DFT results

When a (100)-oriented film of SnInZn$_2$Ba (thickness ≈ 9 Å, indices referred to the ordered cell, Tl substituted for the outermost In) is calculated with vdW-DF-C09, the vacuum work function is 3.25 eV.